First-principles data

We ran r²SCAN+rVV10 on CoCp2 adsorbed on hydroxylated rutile SnO2(110), with 4.7 terminal OH and 4.7 bridging OH per nm² (coverage 0.78 per nm², intact) (remark: a self-trapped state could be lower; the gap nearly closes, so it's sensitive to the cell and method) and found that its Bader charge on the adsorbate (net, positive for electron loss) is 0.90 e, its adsorption-induced vacuum level shift is -3.03 eV and its modulus of the adsorbate's Hirshfeld-projected spin magnetic moment is 0.01 μ_B.